Formula & Case & Functional & Shortest N_ads–Mo_surf bond distance [Å] \\
\hline
Ti(NMe2)4 adsorbed on bare Mo(110) & molecular adsorption, coverage 0.89 nm⁻² & vdW-DF2 & 2.33 \\